Calculated properties

compound	space group	system	theory	result	experiment
GeN4Sc2Zn	I-4	-	DFT (LDA)	theoretical smallest direct gap 2.850 eV	-
Zr2Pt2GaBi	I-42d	-	HISS	theoretical smallest direct gap 1.274 eV	-
ordered Mg0.5Hg0.5S	Cm	-	optB88-vdW	theoretical smallest direct gap 1.244 eV	-
LiO6ScSn2	R3	on the lattice of LiAlSn2O6	ωB97X	theoretical smallest direct gap 10.07 eV	-
Mg2GeO4	Fd-3m	+3.6% uniaxial strain along [001], other dimensions held	DD-r2SCANH	theoretical smallest direct gap 6.480 eV	Mg2GeO4 (spinel, Fd-3m): optical gap = 5.1 eV (film, spectroscopic ellipsometry)
silicon	P21/m	-	DFT-r2SCAN	theoretical smallest direct gap 0.447 eV	Si (Fd-3m): smallest direct gap = 3.34 eV (at zone centre)
Rb4Li2BiSb	Amm2	-3% uniaxial strain along [001]	DFT-HSE06	theoretical smallest direct gap 1.206 eV; energy relative to the unstrained cell 1.860 meV/atom; uniaxial stress, positive in tension -0.483 GPa	-
GeMgO8P2	C2/m	+2% uniaxial strain along [001]	DFT-PBEsol	theoretical smallest direct gap 3.568 eV	-